DFT results

| Formula | Symmetry | System | Theory | Remark | net spin moment [μB/atom] |
|---|---|---|---|---|---|
| TiCoCu2 | Pmmm | (110) surface, 8.7 Å film | PBE | doubtful | 0.00 |
| Mn2Fe5Co | C2/m | - | PBE | - | 1.84 |
| Ta₃CrTe₈ | - | isolated sheet | r2SCAN | not the ground state | 0.22 |
| VSnS3Se | P21/m | sheet, 2 layers | HSE06 | - | 0.17 |
| CoNi₃H₄ | Pm3̄m, No. 221 | - | LDA (VWN) | - | 0.10 |
| manganese pyrovanadate (Mn₂V₂O₇) | C2/m, No. 12 | - | WC | - | 0.91 |
| O'3-sodium nickel oxide | - | (100) slab, 7.5 Å thick film | PBEsol | - | 0.25 |
| Co₃Pd | Imm2, No. 44 | - | LDA | - | 1.34 |